Simulation summary

compound	system	method	remark	ΔV_vac relative to the unmodified surface, referenced to the bulk-like potential in the slab interior [eV]
restructured amorphous SiO₂ surface bearing OH groups following uptake of 0.7 HF per nm²	1.45 nm² surface cell	rev-vdW-DF2//r2SCAN+rVV10	a rebuilt layer, which a real surface needn't reach; one patch of a glass that a learned potential made	0.34